Computed values

## C in Fd-3m, Sn on C's site next to a vacancy of C, charge 0, spin 1, about D3d symmetry, nucleus: C with 4 C at 1.51 to 1.55 Å, 1.51 Å from the atom with the most spin, mean of 6 alike
DD-PBE0 on HSE06 geometries results
isotropic ¹³C hyperfine coupling a: -4.45 MHz
axial ¹³C hyperfine coupling b (A∥ = a + 2b): 0.44 MHz
net spin on the atom (in its Voronoi cell): 0.000 electrons